WZ AlAs, uniaxially strained by +2% along [0001] by DFT (PBEsol) -> strain averaged over the two transverse directions -0.388 %
Ca2TiO4 [P4122, #91], uniaxially strained by +1.5% along [001] by hybrid DFT (HSE06) -> strain averaged over the two transverse directions -0.529 %